Simulation summary

MoSi2-type Ti2Pd (space group I4/mmm) by MS0 → near-Fermi-level density of states (DOS, window half-width ≈ 0.4 eV) 0.674 states/eV per atom
perovskite ZnGeO3 (space group Pnma), P on the Zn site, with 25% phosphorus by MS0 → net magnetic moment of the simulation cell (spin only) 1 μ_B, highest spin magnetic moment among all atomic sites 0.307 μ_B
TiRh2 (space group Cmmm) by HISS+SOC → near-Fermi-level density of states (DOS, window half-width ≈ 0.2 eV) 0.429 states/eV per atom
Zr6AlCrO2 (space group Amm2) by HSE06 hybrid DFT → volume per atom 17 Å^3/atom